Computed values

Formula; Symmetry; Method; Result
monoclinic TiHfSi2; #11; DFT (r2SCAN); "average Bader charge of Hf 1.36 e; average Bader charge of Ti 1.26 e; average Bader charge of Si -1.31 e"
hexagonal Al3Ga2IrSc3; #189; DFT (r2SCAN); "average Bader charge of Sc 1.54 e; average Bader charge of Ir -4.33 e; average Bader charge of Ga -2.30 e; average Bader charge of Al 1.44 e"
triclinic C14H16CoO9; #2; r2SCAN+rVV10; "average Bader charge of Co 1.46 e; average Bader charge of H 0.28 e; average Bader charge of C 0.38 e; average Bader charge of O -1.24 e"
orthorhombic CaW2O10P2; #70; r2SCAN+U; "average Bader charge of Ca 1.70 e; average Bader charge of W 2.52 e; average Bader charge of P 3.88 e; average Bader charge of O -1.45 e"
orthorhombic LaPb2RbCl8; #47; r2SCAN+rVV10; "average Bader charge of Rb 0.85 e; average Bader charge of Pb 1.39 e; average Bader charge of La 2.15 e; average Bader charge of Cl -0.72 e"
monoclinic C8H14N2O9Sr; #15; r2SCAN+rVV10; "average Bader charge of Sr 1.71 e; average Bader charge of C 0.99 e; average Bader charge of O -1.28 e; average Bader charge of N -1.31 e; average Bader charge of H 0.32 e"
monoclinic AuSr6P2N; #14; r2SCAN+rVV10; "average Bader charge of Sr 1.33 e; average Bader charge of Au -1.80 e; average Bader charge of P -2.07 e; average Bader charge of N -2.03 e"
tetragonal YSr4Se5; #87; r2SCAN+rVV10; "average Bader charge of Sr 1.45 e; average Bader charge of Y 1.86 e; average Bader charge of Se -1.53 e"
trigonal Co2N; #162; DFT (r2SCAN); "average Bader charge of Co 0.62 e; average Bader charge of N -1.24 e"
tetragonal HgFr2Cl2F2; #139; r2SCAN+rVV10; "average Bader charge of Fr 0.90 e; average Bader charge of Hg 1.08 e; average Bader charge of Cl -0.64 e; average Bader charge of F -0.80 e"
tetragonal Ga3AuNa; #107; DFT (r2SCAN); "average Bader charge of Na 0.83 e; average Bader charge of Au -1.06 e; average Bader charge of Ga 0.08 e"
BaSr4Ca8; C2/m; DFT (r2SCAN); "average Bader charge of Ba 0.57 e; average Bader charge of Sr 0.79 e; average Bader charge of Ca -0.46 e"